Computed values

At the GGA-PBEsol level, NiHgO2 [P21/c] shows a mean distance between the nickel site and the 4 closest atoms of 1.853 Å. According to GGA-PBE, Cd1 Mg3 Ni2 Te6 [Pm] has a mean distance between the nickel site and the 4 closest atoms of 2.589 Å. At the GGA-PBE level, B1 C3 Ni1 Sc3 [Cm] shows a mean distance between the nickel site and the 4 closest atoms of 2.144 Å. At the GGA-PBEsol level, NiZnO2 [Cm] shows a mean distance between the nickel site and the 4 closest atoms of 1.934 Å. At the GGA-PBE level, Ni1 S1 Se1 Zn1 [Cm] shows a mean distance between the nickel site and the 4 closest atoms of 2.293 Å.